First-principles data

compound & space group & case & method & remark & result \\
\hline
(0001)-oriented beta-plutonium(III) oxide surface & - & d_slab = 11.7 Å & vdW-DF2 & - & net magnetic moment μ 2.00 μB/atom \\
monoclinic Hg2STe2Zn & Cm & - & N12 & - & E_f -0.20 eV atom⁻¹ \\
rhombohedral ordered In0.75Ga0.25Se & R3m & neutral Ga vacancy (VGa), 32-atom simulation cell & HISS & - & calculated max. energy gap near E_F 0.493 eV; calculated energy separation between the highest filled and lowest empty states 0.000 eV \\
Ti2CrZn & P4/mmm & - & vdW-DF2 & - & density of states within about 0.2 eV of the Fermi energy 1.023 states/eV per atom; mean carrier speed at the Fermi energy 2.733 10⁵ m/s \\
Nb2CN & P63/mmc & (11-20) surface, 7.8 Å film & r2SCAN+SOC & - & density of states within about 0.2 eV of the Fermi energy 0.513 states/eV per atom \\
hexagonal C2GaGeHf4 & P-6m2 & Cl atom occupying a C lattice site (ClC), on 1 of 8 sublattice sites & PET-MAD-S 1.6 (machine-learned potential) & - & substitution energy E_sub 2.09 eV \\
Ti2Mn3Si & P63/mmc & - & PET-OMat-S (machine-learned potential) & - & frequency of the lowest Γ-point optical mode (negative values denote imaginary frequencies) 143.0 cm⁻¹ \\
NbAu2 & P6/mmm & Cr substituting for Nb, 1 in 9 & hybrid DFT (HSE06) & doubtful & substitution energy E_sub 0.74 eV \\
monoclinic Au3Ga2Pd3Sr2 & C2/m & - & v2-sregTM & - & reflectance at 589 nm 63.12 %; n at 589 nm 1.801; n at 193 nm 1.322; imaginary refractive index (193 nm) 1.270 \\
(10-10)-oriented trigonal In2Pd4Ti3 surface & P-3m1 & d_slab = 7.7 Å & PBEsol+SOC & doubtful & electron work function 4.31 eV \\
monoclinic Al3Ca2Cu7 & P2/m & neutral Al-on-Cu antisite (AlCu) (site 1 of 5), 24-atom supercell, elemental reference states & DFT (r2SCAN) & - & energy of formation -0.45 eV \\
(100)-oriented tetragonal NaRbSe surface & P4/nmm & d_slab = 4.8 Å & MGGAC & - & ionization energy 2.94 eV \\
TiRhCoZn & F-43m & neutral Rh-on-Co antisite, 32-atom cell & DFT (PBEsol) & - & mean outward displacement of first-shell atoms from the defect site 0.036 angstrom; maximum change in position of a host atom 0.037 angstrom \\
MnFeSi & P-62m & - & HISS & - & density of states within about 0.4 eV of the Fermi energy 0.217 states/eV per atom; spin polarization P close to the Fermi level -20.65 %; largest local spin magnetic moment μ_spin 3.724 Bohr magnetons \\
monoclinic Si4Sn3 & C2/m & - & mTASK & - & density of states within about 0.4 eV of the Fermi energy 0.007 states/eV per atom \\
triclinic ordered SnS1.5Te0.5 & P1 & neutral O in an interstitial position (O_i), 24-atom supercell, elemental reference states & HSE06+D3(BJ) & doubtful: it includes the strain energy of another functional's geometry & energy of formation -1.01 eV \\